Simulation summary

DFT (PBE) predicts that AgInSn$_{2}$ (C2/m, no. 12) has a heat of formation of 0.1 eV per atom.